Calculated properties

SnNb2O6 [C2/c], (001) surface, 5.6 Å film by r²SCAN (remark: doubtful: the cells may differ in a second way, such as a distortion that only some of them made, so their differences needn't come from the stated change) -> calculated smallest direct gap 3.335 eV
BaHfSe3 (110) [Cmcm], 10.0 Å film by HLE16 -> calculated smallest direct gap 1.655 eV